Computed values

* tetragonal Be4Te3Se (P-4m2, #115): r2SCAN meta-GGA net magnetic moment 0.00 μB/atom